Simulation summary

1. Ru2NbIn [Fm-3m, #225]: r2SCAN calculated band gap 0.0 eV
2. Fr4Br3Cl [Pm-3m, #221]: r2SCAN+rVV10 nearest neighbours (Fr–Br) 3.65 Å, nearest neighbours (Fr–Cl) 3.65 Å
3. GdLuO3 [Pnma, #62]: r2SCAN gap slope with pressure 4.9 meV/GPa, calculated gap slope with log volume -0.76 eV, log moment slope with log volume 0.02, hydrostatic bulk modulus 157 GPa
4. Pt3Se4 [Fd-3m, #227]: r2SCAN mean Bader charge (Pt) 0.06 e, mean Bader charge (Se) -0.05 e